First-principles data

formula	method	remark	interfacial work of separation [J/m^2]
Y2Ti2O7(100) with a Cu(100) overlayer	r²SCAN+rVV10	this method failed a lab check: work of separation	0.872